DFT results

Ta2Nb3Ag (Cmmm) | DFT-r2SCAN | Debye temperature derived from elastic moduli 269.0 K
Y4AsN2Se (P2/m) | DFT-HSE06 | Debye temperature derived from elastic moduli 441.6 K
MnZnF4 (P-1) | DFT-PBEsol (remark: not the ground state) | Debye temperature derived from elastic moduli 361.7 K
Zr<sub>2</sub>TaVGe<sub>2</sub> (Immm, no. 71) | DFT-PBEsol | Debye temperature derived from elastic moduli 389.2 K
V<sub>4</sub>Pd (Fmmm, no. 69), at 12 GPa | DFT-HSE06 | Debye temperature derived from elastic moduli 365.4 K
MnPt<sub>5</sub> (Amm2, no. 38) | PET-OMat-S (machine-learned potential) | Debye temperature derived from elastic moduli 224.6 K
Zr<sub>2</sub>MgN (Cmcm, no. 63) | DFT-r2SCAN | Debye temperature derived from elastic moduli 471.0 K
LuGaB2O6 (R-3) | DFT-PBEsol | Debye temperature derived from elastic moduli 569.5 K
Rb<sub>2</sub>CdSiTe<sub>4</sub> (I-42m, no. 121) | DFT-r2SCAN | Debye temperature derived from elastic moduli 144.4 K
LiInGeSe4 (I-4) | WC | Debye temperature derived from elastic moduli 205.3 K
Ni2CuSe6 (C2/m) | DFT-r2SCAN (remark: doubtful: it relaxed to a cell whose proportions differ from the given one's by over 8%) | Debye temperature derived from elastic moduli 223.8 K
InAl<sub>3</sub>PAs<sub>3</sub> (P3m1, no. 156) | DFT-PBEsol | Debye temperature derived from elastic moduli 346.1 K
Hf2CrZn (P4/mmm), on the lattice of Ti2CrZn | DFT-r2SCAN | Debye temperature derived from elastic moduli 312.8 K
Ti<sub>5</sub>Ga<sub>3</sub> (Cmmm, no. 65) | DFT-r2SCAN | Debye temperature derived from elastic moduli 392.6 K
Sn<sub>7</sub>Ge<sub>5</sub>Si<sub>2</sub> (Cm, no. 8) | PET-MAD-S 1.6 (machine-learned potential) | Debye temperature derived from elastic moduli 251.4 K
Ga<sub>2</sub>Al<sub>4</sub>Sb<sub>5</sub>As (Cm, no. 8) | PET-MAD-S 1.6 (machine-learned potential) | Debye temperature derived from elastic moduli 276.5 K
AgNa<sub>4</sub>Cl<sub>5</sub> (Immm, no. 71) | DFT-HSE06 | Debye temperature derived from elastic moduli 259.4 K
MgY<sub>2</sub>Ag (P4mm, no. 99) | PET-OMat-S (machine-learned potential) | Debye temperature derived from elastic moduli 229.7 K
TiNb<sub>3</sub>Co<sub>2</sub>Si<sub>4</sub> (C2, no. 5) | DFT-PBEsol | Debye temperature derived from elastic moduli 603.5 K
Ta4IrZn3 (Pmmm) | HISS | Debye temperature derived from elastic moduli 322.1 K
WMn<sub>2</sub>Ge (P4/mmm, no. 123) | DFT (LDA) | Debye temperature derived from elastic moduli 426.6 K
Mg<sub>2</sub>VTaN<sub>4</sub> (P2/m, no. 10) | SevenNet-0 (machine-learned potential) | Debye temperature derived from elastic moduli 474.2 K
SrY2S3 (Immm) | PET-OMat-S (machine-learned potential) | Debye temperature derived from elastic moduli 354.0 K
FeNiSn (F-43m, no. 216) | DFT-PBEsol | Debye temperature derived from elastic moduli 300.5 K
sphalerite-type cadmium(II) selenide | DFT (LDA) | Debye temperature derived from elastic moduli 183.7 K; vs experiment: CdSe (P63mc): Debye temperature = 180 K
Rb2KNbO4 (I-42m) | DFT-PBEsol | Debye temperature derived from elastic moduli 195.3 K
HfPdNiAl (P-6m2) | SevenNet-0 (machine-learned potential) | Debye temperature derived from elastic moduli 271.3 K
Hf<sub>2</sub>FePdP<sub>2</sub> (P-4m2, no. 115) | DFT-PBEsol | Debye temperature derived from elastic moduli 338.6 K
RbSbTe<sub>2</sub> (R3m, no. 160) | DFT-PBEsol | Debye temperature derived from elastic moduli 168.4 K
Mg<sub>2</sub>Al (C2/c, no. 15) | DFT-r2SCAN | Debye temperature derived from elastic moduli 332.4 K
Cr<sub>5</sub>Fe (Cmmm, no. 65) | DFT-r2SCAN (remark: doubtful) | Debye temperature derived from elastic moduli 573.6 K
Cr2NiAu (P4/mmm) | PET-OMat-S (machine-learned potential) | Debye temperature derived from elastic moduli 417.1 K